Simulation summary

According to r2SCAN meta-GGA, Ni8PI (P-4) (on the lattice of Pd8PI) has a net spin moment of 0.46 μB per atom.

At the MS2 level, monoclinic Cr3Se4 (-1% axial strain in the [010] direction) shows a net spin moment of 1.42 μB per atom.

At the DFT (PBEsol) level, BiRuFe2O6 (No. 146) (pressurized to 2.5 GPa) (remark: not the ground state) shows a net spin moment of 0.70 μB per atom.

According to PBE+U, vanadium diiodide (No. 164) has a net spin moment of 1.00 μB per atom.

At the DFT (PBE) level, rock-salt neodymium monosulfide ((001) plane strained biaxially by -2%) shows a net spin moment of 1.80 μB per atom.

According to r2SCAN meta-GGA, Ba2TiVO6 (No. 123) (+3% axial strain in the [001] direction) has a net spin moment of 0.10 μB per atom.

According to DFT (PBE), Ba2RuTaO6 (No. 123) has a net spin moment of 0.11 μB per atom.

According to optB86b-vdW, rutile molybdenum dioxide (No. 136) has a net spin moment of 0.61 μB per atom.